First-principles data

crystal & symmetry & system & theory & near-Fermi-level density of states (DOS, window half-width ≈ 0.4 eV) [states/eV per atom] \\
\hline
ZrWMoN2 & Cc & neutral Zr vacancy, 30-atom cell & DFT-PBEsol & 0.421 \\
rhombohedral La$_8$SnSb$_3$Te$_4$ & R-3m & - & HSE12s & 0.326 \\